Calculated properties

At the DFT-r2SCAN level, an O atom (bonded to 2 In and 1 Ga; 3.86 Å from the defect) at an O vacancy (charge +2; the missing O was bonded to 1 In and 3 Ga; nearest metals Ga at 2.2 Å, Ga at 2.3 Å, Ga at 2.3 Å, In at 2.7 Å and Ga at 3.0 Å) in amorphous InGaO_x (In/Ga = 1/1) (remark: such values missed their lab check; a learned potential made the glass) shows a ¹⁷O quadrupolar coupling constant C_Q of 4.77 MHz and an EFG asymmetry parameter η of 0.48.
According to DFT-r2SCAN, Si on Hf's site next to Ta on Hf's site in monoclinic HfO2 (P21/c) (charge -1, atom: Ta with 7 O at 1.98 to 2.25 Å, part of the defect) has a net Bader charge on Ta in the ground state of 2.88 e.
According to RPBE//rev-vdW-DF2, cyclo[C(CH2CH3)CH2CH2CH2CH] adsorbate on the Al-terminated (100) surface of NiAl (remark: the same calculation in rev-vdW-DF2 missed its lab check) has an energy of adsorption (negative = exothermic) of -0.42 eV and a ΔE_form (ref. CH4(g) and H2(g)) of 6.37 eV.
At the transition-state theory on rev-vdW-DF2//r2SCAN+rVV10 level, the reaction H2O → OH* + H* (dissociative adsorption) on monolayer h-BN (1.35 nm² surface cell) (remark: r2SCAN+rVV10 missed its lab check on barriers) shows a log10 of the reaction rate per free site (s⁻¹) from the gas phase at 1 Torr and 100 °C of -15.6, a log10 of the reaction rate per free site (s⁻¹) from the gas phase at 1 Torr and 200 °C of -11.9, a log10 of the reaction rate per free site (s⁻¹) from the gas phase at 1 Torr and 300 °C of -9.5, a log10 of the reaction rate per free site (s⁻¹) from the gas phase at 1 Torr and 400 °C of -7.8 and a decadic logarithm of the unimolecular rate constant (s⁻¹) for reaction of the adsorbed complex at 100 °C of -8.7.
According to r2SCAN ΔSCF on r2SCAN+rVV10 geometries, an N atom (bonded to H and 2 C, and to Co of the surface) of intact adsorbed HNMe2 on uncovered (0001) face of cobalt (surface coverage 1.19 nm⁻²) (remark: its lab check passed, but had no case like this) has a N 1s binding energy (referenced to the Fermi level, calibrated to one measured line) of 399.82 eV.
According to binary-encounter-Bethe (BEB) theory on G0W0 levels//ωB97X-D3(BJ), gaseous RuCpH(CO)2 (name: dicarbonyl(cyclopentadienyl)hydridoruthenium) (remark: not checked against measurements) has a Maxwellian electron-impact ionization rate coefficient at Te = 2 eV of 8.4e-16 m³/s, a Maxwellian electron-impact ionization rate coefficient at Te = 3 eV of 5.8e-15 m³/s, a Maxwellian electron-impact ionization rate coefficient at Te = 5 eV of 3.4e-14 m³/s and a Maxwellian electron-impact ionization rate coefficient at Te = 10 eV of 1.7e-13 m³/s.
According to binary-encounter-Bethe (BEB) theory on G0W0 levels//ωB97X-D3(BJ), gaseous AlF3(OMe2) (name: (dimethyl ether)trifluoroaluminium) (remark: not checked against measurements) has a Maxwellian electron-impact ionization rate coefficient at Te = 2 eV of 5.2e-17 m³/s, a Maxwellian electron-impact ionization rate coefficient at Te = 3 eV of 8e-16 m³/s, a Maxwellian electron-impact ionization rate coefficient at Te = 5 eV of 8.3e-15 m³/s and a Maxwellian electron-impact ionization rate coefficient at Te = 10 eV of 6.1e-14 m³/s.
According to DFT-r2SCAN, an In atom (bonded to 5 O; 3.33 Å from the defect) at interstitial H (charge -1; as H on metal; nearest metals In at 2.0 Å, In at 2.1 Å, In at 2.4 Å, In at 2.8 Å and In at 3.3 Å) in amorphous In2O3 (remark: not checked against measurements; a learned potential made the glass; usually not the lowest form at this charge; without the cell's charged background, about 0.2 eV higher per unit of positive charge; with the core hole its sign may differ) has an initial-state chemical shift of the In 1s binding energy from its mean in the defect-free film of 0.23 eV and an initial-state contribution to the In 1s binding energy shift, referenced to the same atom with no defect present of 0.04 eV.